Computed values

Within r2SCAN, IrO12Sr4Ti3 (space group P4/m) is found to have an absolute local spin moment on Ir including SOC of 0.07 μ_B. Sr2MgIrO6 (space group I4/m) was studied in r2SCAN, where its absolute local spin moment on Ir including SOC equals 1.04 μ_B and its absolute local spin moment on O including SOC equals 0.15 μ_B. Within r2SCAN+rVV10, AuCu2F8 (space group P-1) is found to have an absolute local spin moment on Cu including SOC of 1.01 μ_B and a net spin magnetic moment including spin–orbit interaction of 2.99 μB per formula unit. Within r2SCAN, BiIrO4 (space group C2/c) is found to have an absolute local spin moment on Ir including SOC of 0.46 μ_B. Within r2SCAN, CaCu3Ir4O12 (space group Im-3) is found to have an absolute local spin moment on Ir including SOC of 0.18 μ_B. CaIrO6Sr3 (space group R-3c) was studied in r2SCAN, where its absolute local spin moment on Ir including SOC equals 0.10 μ_B and its net spin magnetic moment including spin–orbit interaction equals 0.18 μB per formula unit. Within r2SCAN+rVV10, CsNpSe3 (space group Pm-3m) is found to have an absolute local spin moment on Se including SOC of 0.25 μ_B. Within r2SCAN+rVV10, Br2Cl6Ir (space group C2/c) is found to have an absolute local spin moment on Ir including SOC of 0.33 μ_B.